Q: What does rev-vdW-DF2 give for HCOO on the (110) surface of molybdenum?
A: The shortest adsorbate-to-substrate O–Mo bond distance is 2.15 Å, the shortest adsorbate-to-substrate C–Mo bond distance is 2.26 Å, the longest intra-adsorbate O-C bond length is 1.37 Å and the adsorbate C–H bond length is 1.10 Å.